At the MACE-MPA-0 (machine-learned potential) level, silver incorporated on the mercury sublattice (Ag_Hg) (site 2 of 2) in Zn₂Hg₃Te₅ in C2, #5 (on 1 of 9 sublattice sites) shows a substitution energy of -0.02 eV.
According to PET-OMat-S+D3(BJ) (machine-learned potential), Sn substituting for Bi (site 2 of 3) in AgBi3O4Br2 in Amm2 (1 in 9) has a substitution energy of 0.40 eV.
At the HSE06 level, silicon incorporated on the boron sublattice (Si_B) in GaIn₄BAs₆ in P1, #1 (on 1 of 4 sublattice sites) (remark: doubtful: it includes the strain energy of another functional's geometry) shows a substitution energy of -1.23 eV.
At the r²SCAN level, Sr substituting for Ba in BaTa4O6 in P4/mmm (1 in 4) shows a substitution energy of 0.23 eV.
According to SevenNet-l3i5 (machine-learned potential), gold incorporated on the palladium sublattice (Au_Pd) in Ag₅Pd in Cmmm, #65 (on 1 of 6 sublattice sites) has a substitution energy of 0.11 eV.
According to mBEEF, bismuth incorporated on the tin sublattice (Bi_Sn) in Mg₈SiSn₃ in Pm-3m, #221 (on 1 of 6 sublattice sites) (remark: doubtful: it includes the strain energy of another functional's geometry) has a substitution energy of 0.18 eV.
At the PET-OMAD-S (machine-learned potential) level, tantalum incorporated on the titanium sublattice (Ta_Ti) (next to 1 C) in GaTi₃C in C2/m, #12 (on 1 of 18 sublattice sites) shows a substitution energy of 0.21 eV.
According to r²SCAN, hafnium incorporated on the yttrium sublattice (Hf_Y) in tetragonal double perovskite TaYBa₂O₆ (on 1 of 4 sublattice sites) (remark: doubtful) has a substitution energy of 1.23 eV.
At the MACE-MPA-0 (machine-learned potential) level, zinc incorporated on the iron sublattice (Zn_Fe) (next to 4 Fe and 4 Si) in D03 Fe₃Si (on 1 of 24 sublattice sites) shows a substitution energy of 1.01 eV.
At the BLYP level, tellurium incorporated on the phosphorus sublattice (Te_P) in MgGeP₂ in I-42d, #122 (on 1 of 16 sublattice sites) (remark: doubtful: it includes the strain energy of another functional's geometry) shows a substitution energy of 1.06 eV.
At the PBEsol level, iron incorporated on the manganese sublattice (Fe_Mn) in Al₄Pd₃Mn in P4/mmm, #123 (on 1 of 4 sublattice sites) shows a substitution energy of -0.38 eV.
At the vdW-DF-cx level, antimony incorporated on the sulfur sublattice (Sb_S) in Hf₃SSe₃Te₂ in P3m1, #156 (on 1 of 4 sublattice sites) (remark: doubtful: it includes the strain energy of another functional's geometry) shows a substitution energy of 2.87 eV.
At the r²SCAN+SOC level, copper incorporated on the platinum sublattice (Cu_Pt) in AgPt₂Zr in I4/mmm, #139 (on 1 of 16 sublattice sites) (remark: doubtful: it includes the strain energy of another functional's geometry) shows a substitution energy of 1.42 eV.
According to PBEsol, a magnesium substitutional (Mg_Cr) (14-fold site) in A15 Cr (on 1 of 32 sublattice sites) has a substitution energy of 2.47 eV.
At the HSE06 level, platinum incorporated on the lutetium sublattice (Pt_Lu) in M-fergusonite NbLuO₄ (on 1 of 4 sublattice sites) shows a substitution energy of 11.07 eV.
At the LDA level, antimony incorporated on the selenium sublattice (Sb_Se) (site 4 of 8) in Zn₃HgCd₄Se₈ in P3m1, #156 (on 1 of 24 sublattice sites) (remark: doubtful: it includes the strain energy of another functional's geometry) shows a substitution energy of 2.25 eV.